When a neutral Co atom interacting with a neutral Rb atom in vacuum (lowest electronic state found, relative to the separated-atom limit) is calculated with scalar-relativistic Hartree-Fock (remark: not checked against measurements), the interaction energy (0.6 Å apart) is 910.5 eV, the interaction energy (0.7 Å apart) is 535.1 eV, the interaction energy (0.8 Å apart) is 307.4 eV, the interaction energy (0.9 Å apart) is 181.3 eV, the interaction energy (1 Å apart) is 112.3 eV and the interaction energy (1.1 Å apart) is 72.77 eV.

When an O atom (bonded to 1 In, 1 Ga and 2 Zn; 3.02 Å from the defect) at an O vacancy holding one H (charge +1; as H on metal; the missing O was bonded to 1 Ga and 2 Zn; nearest metals Ga at 1.8 Å, Zn at 2.0 Å, Zn at 2.3 Å, Zn at 2.9 Å and Zn at 3.2 Å) in amorphous 5:1:3 indium-gallium-zinc oxide is calculated with DFT (r2SCAN) (remark: such values missed their lab check; a learned potential made the glass), the quadrupole coupling C_Q of ¹⁷O is -1.82 MHz and the field-gradient asymmetry η is 0.62.

We ran transition-state theory on rev-vdW-DF2//r²SCAN+rVV10 on the etch step CH3F(g) → CH3 (on 1 O) + F (on 1 Al) (CH3F breaking its C-F bond) on bare α-Al2O3(0001) (1.37 nm² cell) (remark: not checked against measurements) and found that its log10 of the rate of crossing the barrier in s⁻¹ (from the gas at 1 Torr, per free site, 250 °C) is 0.0, its log10 of the rate of crossing the barrier in s⁻¹ (from the gas at 1 Torr, per free site, 600 °C) is 1.0, its log10 of the rate constant of crossing the barrier in s⁻¹ (from the adsorbed state, 25 °C) is -4.7, its log10 of the rate constant of crossing the barrier in s⁻¹ (from the adsorbed state, 250 °C) is 2.8 and its log10 of the rate constant of crossing the barrier in s⁻¹ (from the adsorbed state, 600 °C) is 6.9.

When an O vacancy occupied by a single H atom in a-InGaZnO4 (mean over 7 sites with 1 In + 1 Ga + 1 Zn around the site) is calculated with hybrid DFT (HSE06) (remark: a learned potential made the glass; not checked against measurements; leaves out levels buried in the valence band; some of its traps are shallow in r2SCAN, and may ionise in a larger cell), the filled Kohn-Sham defect level relative to the conduction band minimum (charge -1) is -0.86 eV.

We ran HSE06 on r²SCAN geometries on an O atom (bonded to 3 Ga; 2.87 Å from the defect) (the higher in coupling of 2 such) at an O vacancy (charge 0; the missing O was bonded to 2 In and 1 Ga; nearest metals Ga at 1.6 Å, In at 1.9 Å, In at 2.4 Å, Ga at 3.0 Å and Ga at 3.4 Å) in amorphous In-Ga oxide (In:Ga = 1:2) (remark: such values missed their lab check; a learned potential made the glass) and found that its quadrupole coupling C_Q of ¹⁷O is 6.54 MHz.

We ran DFT (LDA) on wurtzite Al0.67Sc0.33N alloyed with Mg at 4.17% of the metal sites and O at 4.17% of the non-metal sites (fully relaxed, single Al30Sc16Mg2N46O2 SQS, single domain) (remark: not checked against measurements) and found that its elastic constant C11 is 304 GPa, its elastic constant C12 is 161 GPa, its elastic constant C13 is 141 GPa, its elastic constant C33 is 163 GPa and its elastic constant C44 is 105 GPa.

We ran ωB97M-V/SMD//B3LYP-D4 with no outer waters on aqueous [YF3(H2O)4] (capped octahedral, singlet) and found that its HOMO energy is -11.724 eV, its LUMO energy (may be a diffuse state) is 0.502 eV, its continuum solvation energy is -216.8 kJ/mol and its dipole moment is 9.61 D.

We ran transition-state theory on r²SCAN+rVV10 on H2 adsorbed on a full inhibitor layer of hexafluoroacetylacetone (enol) (bound by Hhfac → C5HO2F6* + ½ H2; 2.6 per nm²) on bare (110) face of molybdenum (surface cell area 1.54 nm², p = 10 Pa) (remark: this method missed its lab check on layers' densities and losses) and found that its log10 of the equilibrium fractional coverage by the intact molecule, ignoring reactions (250 °C) is -5.9.

We ran BEEF-vdW on rev-vdW-DF2 geometries on an ordered monolayer of the phosphonic acid C8H19O3P (R-PO(OH)2 → RPO3* + H2, R = octyl) on Au(111) (clean surface) (remark: not checked against measurements; without the herringbone reconstruction; a small difference, which magnifies errors) and found that its reaction energy per added molecule (on going from 3.43 to 3.92 per nm², negative if favourable) is 1.7 eV and its reaction energy per added molecule (on going from 3.92 to 4.58 per nm², negative if favourable) is 2.0 eV.

When a suspended (100)-oriented film, 0.5 nm in thickness, of CuAl2 (copper dialuminide) (I4/mcm) ([001] transport at 300 K, 5-atomic-layer slab with two Al-terminated surfaces, each cleaved 1.09 Å above the underlying Al layer) is calculated with DFT (r2SCAN) (remark: not checked against measurements), the ballistic conductance per width (Fermi level shifted by -0.2 eV) is 9.96 G₀/nm, the ballistic conductance per width (Fermi level shifted by -0.1 eV) is 9.50 G₀/nm, the ballistic conductance per width (Fermi level shifted by +0.1 eV) is 8.52 G₀/nm and the ballistic conductance per width (Fermi level shifted by +0.2 eV) is 7.83 G₀/nm.

We ran scalar-relativistic r²SCAN on an isolated pair of neutral O and Mo atoms (lowest electronic state found, spin-unrestricted) and found that its expectation value of S² (1 Å apart) is 2.00, its expectation value of S² (1.1 Å apart) is 2.00, its expectation value of S² (1.2 Å apart) is 2.00, its expectation value of S² (1.3 Å apart) is 2.01, its expectation value of S² (1.4 Å apart) is 2.01 and its expectation value of S² (1.5 Å apart) is 6.02.

We ran PBE0-D3(BJ)//ωB97X-D3(BJ) on an intermediate of the gas-phase abstraction NiCl2 + SiH3 → NiCl + SiH3Cl (doublet, with both the old and the new bonds) (remark: not checked against measurements) and found that its enthalpy at 298 K relative to the separated reactants is -184.3 kJ/mol.

When acetylacetone (enol) adsorbed on bare Rh(111) (coverage 1.01 per nm², intact) is calculated with r²SCAN+rVV10, the shortest bond from adsorbate O to surface Rh is 2.05 Å, the shortest bond from adsorbate C to surface Rh is 2.12 Å, the largest change in C-O bond length on adsorption is 0.110 Å, the largest change in C-C bond length on adsorption is 0.059 Å and the largest change in O-H bond length on adsorption is -0.029 Å.

We ran ωB97M-V//ωB97X-D3(BJ) on gaseous WF6(NHMe2) (name: (dimethylamine)hexafluorotungsten) and found that its change in the cation's energy on relaxing from the neutral's geometry (the cation is in loosely held pieces) is -3.03 eV and its change in the anion's energy on relaxing from the neutral's geometry (the anion is in loosely held pieces) is -0.78 eV.

We ran HSE06 at r²SCAN's lattice on a pair made of H in an interstitial position and a vacancy on the O sublattice in rutile tin dioxide (P42/mnm) (charge +1, C2v symmetry, local vibrational mode: the 3rd highest of 3) (remark: the H fills the vacancy; may lie within the host's longitudinal optical band) and found that its harmonic wavenumber is 785 cm-1.

We ran PBEsol on r²SCAN geometries on Al_W substitutional defect in amorphous Ru46W28N26 (avg. over sites) (remark: not checked against measurements; a learned potential made the glass; only 2 sites gave a value) and found that its substitution energy (against bulk Al and bulk W) is -0.29 eV.

We ran r²SCAN+rVV10 on a restructured amorphous Si3N4 surface bearing NH2 and NH following uptake of 6.9 HCl per nm² (periodic surface cell, 1.16 nm² in area) (remark: a rebuilt layer, which a real surface needn't reach; one patch of a glass that a learned potential made) and found that its highest occupied level of the slab's upper half (relative to vacuum) is -5.79 eV and its lowest unoccupied level of the slab's upper half (relative to vacuum) is -1.42 eV.

When a Zn atom (bonded to 4 O at 1.89 to 2.00 Å) in amorphous 1:1:2 indium-gallium-zinc oxide (pristine, quenched model 6) is calculated with DFT (r2SCAN) (remark: such values missed their lab check; a learned potential made the glass; the sign means little, as η is near 1), the quadrupole coupling C_Q of ⁶⁷Zn is -11.9 MHz and the field-gradient asymmetry η is 0.95.

When gaseous Ir(EtCp)2⁺ (cation of: bis(ethylcyclopentadienyl)iridium) is calculated with ωB97M-V//ωB97X-D3(BJ), the ground-state spin multiplicity is 1.

We ran optB88-vdW//rev-vdW-DF2 on the reaction BH2OC(CF3)(CHC(CF3)(O))* → BHOC(CF3)(CHC(CF3)(O))* + H* on Cu(111) (remark: not checked against measurements) and found that its reaction energy (each species adsorbed separately) is 0.10 eV.

When the gas-phase reaction HfCl3(NHMe) → HfHCl3 + HN=CH2 is calculated with CCSD(T)//PBE0-D3(BJ) (remark: not checked against measurements), the reaction enthalpy at 298 K is 236.6 kJ/mol.

When the intermediate in the aqueous cleavage of the Zn-O bond of Zn(OH)(H2O)2-OSn(OH)3 (a cluster model of an oxide of In, Ga, Zn or Sn, such as IGZO or ITO) by HCl (3 further explicit waters, etchant at 1 mol/L, its parts already together, a path on which the metal first binds the new group; at this point: with the bond whole and a new group other than water on the metal) is calculated with B3LYP-D4/C-PCM, the Zn-O distance (bond to the leaving group) is 2.027 Å, the Zn-Cl distance (new bond) is 2.232 Å and the angle between the new bond and the bond to the leaving group is 115 degrees.

We ran ωB97M-V//ωB97X-D3(BJ) on removal of one neutral bromine atom from gaseous SnClBr2⁻ to leave SnClBr⁻ (remark: not checked against measurements) and found that its dissociation energy at 0 K is 3.69 eV.

We ran ωB97M-V/SMD//B3LYP-D4 with 12 explicit outer waters on [Co(CO3)(H2O)4] (solvent: water) (octahedral, quartet, ligand bound by 2 O; ligand, in any protonation state: carbonate) and found that its total intrinsic atomic orbital charge on the outer waters is 0.09 e.

We ran HSE06 ΔSCF on r²SCAN geometries on Bi on Si's site next to C on Si's site in diamond cubic Si (Fd-3m) (charge +1, atom: Si with 1 C at 1.99 Å and 3 Si at 2.38 to 2.41 Å, 2.0 Å from the defect) (remark: such values missed their lab check; one k-point can split like atoms by about 0.3 eV; the frozen core may make Si's shifts 10 to 20% too large) and found that its core-level Si 2p binding-energy shift (relative to the perfect crystal) is 0.91 eV.

When a full inhibitor layer of imidazole (bound by imidazole + OH* → C3H3N2* + H2O) on OH-terminated amorphous HfO2 (6.7 OH nm⁻²) (1.19 nm² supercell, coverage of 3.3 molecules/nm²) is calculated with ωB97M-V//r²SCAN+rVV10 (remark: r2SCAN+rVV10 missed its lab check on layers' densities and losses; one patch of a glass that a learned potential made; the full layer is unfavourable at 200 °C and 100 Pa), the mean reaction energy per molecule is 0.18 eV and the reaction energy of putting back the most weakly held molecule is 0.38 eV.

When aqueous [ZrF2(OH)3(H2O)]⁻ (octahedral, singlet) is calculated with ωB97M-V/SMD//B3LYP-D4 with 12 explicit outer waters, the total intrinsic atomic orbital charge on the outer waters is -0.28 e.

We ran r²SCAN with semicore states on an O atom (bonded to 2 In, 1 Ga and 1 Zn at 1.87 to 2.63 Å) in amorphous 2:1:1 indium-gallium-zinc oxide (pristine, quenched model 4) (remark: such values missed their lab check; a learned potential made the glass; the sign means little, as η is near 1) and found that its quadrupole coupling C_Q of ¹⁷O is 3.87 MHz.

We ran DFT (r2SCAN) on SiGe (F-43m) with Sn on 3.12% of the Si sites (7.3×10²⁰ cm⁻³) (ordered alloy, periodic array of neutral dopants, at the undoped r2SCAN lattice, no spin-orbit coupling) (remark: the same calculation in HSE06 missed its lab check) and found that its calculated change in the band gap on doping (between the host-like band edges) is -0.033 eV.

We ran HSE06 on r²SCAN geometries on Zn-site-doped ZnO (P63mc, [Mo]/([Mo]+[Zn]) = 2.78%, N_Mo = 1.2×10²¹ cm⁻³) (periodically repeated neutral impurity with 3m point symmetry, at the pure host's r2SCAN lattice constants, SOC not included) (remark: this method missed its lab check) and found that its rise of the absorption edge (undoped host with as many electrons in rigid bands) is 1.887 eV, its optical effective mass (undoped host with as many electrons in rigid bands) is 0.533 m_e and its unscreened plasma energy (undoped host with as many electrons in rigid bands) is 2.47 eV.

We ran PBEsol (partly with r²SCAN force constants) + T-matrix and Boltzmann transport on a Si dopant on an As site in cubic boron arsenide (F-43m) (BTE-RTA, T = 300 K, q = -1, n_def = 1e20 cm⁻³, carrier-phonon scattering not included) (remark: the same calculation in r2SCAN missed its lab check on dopants that give free carriers) and found that its phonon frequency (below which 50% of the heat is carried) is 3.7 THz and its phonon mean free path (below which 50% of the heat is carried) is 370 nm.

When Pca2₁ Hf0.5Zr0.5O2 with Gd on 6.25% and Ta on 6.25% of the cation sites (0 GPa, Hf14Zr14Gd2Ta2O64 quasirandom supercell, single configuration, single domain, 1-axis on the long axis, 3-axis on the polarization vector as defined from cubic fluorite) is calculated with DFT (r2SCAN) (remark: not checked against measurements), the elastic constant C11 is 350 GPa, the elastic constant C22 is 392 GPa, the elastic constant C33 is 381 GPa, the elastic constant C23 is 128 GPa, the elastic constant C13 is 104 GPa and the elastic constant C12 is 135 GPa.